First-principles data

TASK run on rhombohedral Ba2SrH3O3Br3 (R3) finished: theoretical band gap E_g = 6.81 eV
PBEsol run on tetragonal TiTaNiAu (P4mm) finished: theoretical band gap E_g = 0.00 eV
HSE06 run on tetragonal NaInTe2 (I4/mcm) finished: theoretical band gap E_g = 1.29 eV
r2SCAN-L run on TiMoCu2Ge4 (P4mm) finished: theoretical band gap E_g = 0.00 eV